Simulation summary

* rubidium gold oxide (Rb₄AuO₄) in I4/m: r2SCAN Au spin moment magnitude (with SOC) 0.18 μ_B, O spin moment magnitude (with SOC) 0.12 μ_B, spin contribution to the total magnetic moment with SOC 0.75 μB per formula unit
* calcium tin nitride (CaSn₂N₂) in R3̄m: r²SCAN+rVV10 B/G 1.80, longitudinal sound velocity vL 3.81 km s⁻¹, shear-wave speed cs 2.15 km s⁻¹, mean sound speed 2.40 km s⁻¹, TD 271 K, minimum phonon thermal conductivity 0.65 W m⁻¹ K⁻¹